When ZrHfAlC [P-3m1] is calculated with r²SCAN, the ρ(300 K) is 18.9 μΩ·cm.

We ran r²SCAN on TiIr [Cmcm] (on the lattice of VIr) and found that its ρ(300 K) is 20.0 μΩ·cm.